DFT results

triclinic As3SeS2Cl3 (P1, triclinic), ordered P1 structure with 40% unlike-atom pairs / HISS (remark: doubtful: it includes the strain energy of another functional's geometry) / energy relative to the ordered R3 structure 72.35 meV per atom
rhombohedral Zr6O3N (R32, rhombohedral), ordered R32 structure with 50% unlike-atom pairs / optPBE-vdW (remark: doubtful: it includes the strain energy of another functional's geometry) / energy relative to the ordered R3 structure 4.214 meV per atom
rhombohedral VHfTaS6 (R-3, rhombohedral), ordered R-3 structure with 0% unlike-atom pairs / SevenNet-0 (machine-learned potential) (remark: doubtful: it includes the strain energy of another functional's geometry) / energy relative to the ordered R3 structure 14.18 meV per atom
rhombohedral Li2SiWO6 (R-3, rhombohedral), ordered R-3 structure with 100% unlike-atom pairs / DFT-HSE06 (remark: doubtful: it includes the strain energy of another functional's geometry) / energy relative to the ordered R3 structure 3.315 meV per atom
Rh4BiP3S4 (P1), P1 order with 42% unlike pairs / MS0 (remark: doubtful: it includes the strain energy of another functional's geometry) / energy relative to the ordered R3 structure -10.20 meV per atom
rhombohedral FeSnPb2O6 (R-3, rhombohedral), ordered R-3 structure with 100% unlike-atom pairs / PET-OMat-S (machine-learned potential) (remark: doubtful: it includes the strain energy of another functional's geometry) / energy relative to the ordered R3 structure -0.278 meV per atom
rhombohedral HfZrSnSe6 (R-3, rhombohedral), ordered R-3 structure with 100% unlike-atom pairs / vdW-DF3-opt2 (remark: doubtful: it includes the strain energy of another functional's geometry) / energy relative to the ordered R3 structure 0.107 meV per atom
rhombohedral Ca2NiPdO6 (R-3, rhombohedral), ordered R-3 structure with 0% unlike-atom pairs / DFT-PBEsol / energy relative to the ordered R3 structure 5.580 meV per atom
ZrTiSnS6 (R-3), R-3 order with 0% unlike pairs / PET-OMAD-S+D3(BJ) (machine-learned potential) (remark: doubtful: it relaxed to a cell whose proportions differ from the given one's by over 8%) / energy relative to the ordered R3 structure -18.80 meV per atom